Calculated properties

Formula & Space group & System & Functional & Remark & Result \\
\hline
intermetallic RuNiAgAl2 & I4mm, tetragonal & +1.5% biaxial strain parallel to (001) & HSE & - & electronic DOS in a window of about ±0.2 eV centered on the Fermi energy 0.252 states/eV per atom \\
Ca4BiTe2Br & I4/mmm, tetragonal & - & GGA-PBEsol & - & incompressibility 36 GPa \\
intermetallic Co4Ni2Al3In3 & I4/mmm, tetragonal & - & GGA-PBEsol & - & electronic DOS in a window of about ±0.4 eV centered on the Fermi energy 0.601 states/eV per atom; spin polarisation near the Fermi level 5.40 %; arithmetic mean of the Voigt and Reuss shear moduli 55.30 GPa; Hill-averaged Young's modulus 149.0 GPa; highest Gamma-point phonon wavenumber of the calculated cell 292.9 1/cm; maximum site-projected spin moment 0.456 Bohr magnetons \\
Sc2SeP & R-3m, rhombohedral & - & RPA@r²SCAN & - & E_f -1.8 eV atom⁻¹ \\
intermetallic HfMnAu4 & P4/mmm, tetragonal & pressure: 4 GPa & r²SCAN & - & dilatation ΔV/V -2.507 % \\
Ga7PAs6 & I-4m2, tetragonal & - & GGA-PBEsol & - & computed minimum direct band gap 0.593 eV \\
intermetallic Ta2V3Cr & R-3m, rhombohedral & - & HSE & - & computed VBM–CBM gap 0.0 eV \\
magnesium cadmium sulfide (MgCd2S3) & Immm, orthorhombic & +4.5% [010]/[001] shear strain & DFT-LDA & - & computed VBM–CBM gap 0.4 eV \\
intermetallic TaMoIr2 & I-4m2, tetragonal & - & HSE & - & computed VBM–CBM gap 0.0 eV \\
BiSbTe & C2/m, monoclinic & pressure: 1 GPa & HSE06+D3(BJ) & without LO-TO splitting & highest optical phonon frequency at Γ 149 1/cm \\
niobium vanadium sulfide (NbV2S6) & R-3, rhombohedral & - & rVV10 & - & magnetization M 0.2 Bohr magnetons per atom \\
nickel chromium sulfide (Ni2CrS4) & I-42m, tetragonal & - & r²SCAN+rVV10 & - & electronic DOS in a window of about ±0.4 eV centered on the Fermi energy 0.762 states/eV per atom; highest Gamma-point phonon wavenumber of the calculated cell 496.9 1/cm \\
Ca2C3 & Pnnm & - & MACE-MPA-0+D3(BJ) (machine-learned potential) & - & E_f -0.1 eV atom⁻¹ \\
B7N5As2 & I-4m2, tetragonal & - & GFN1-xTB (tight binding) & - & atomic volume 8 Å3/atom \\
ordered Sr0.8Ba0.2S & I4/mmm, tetragonal & - & mBEEF & - & atomic volume 29 Å3/atom \\
intermetallic La5Ag & P4/mmm, tetragonal & - & optB88-vdW & without LO-TO splitting & highest optical phonon frequency at Γ 101 1/cm \\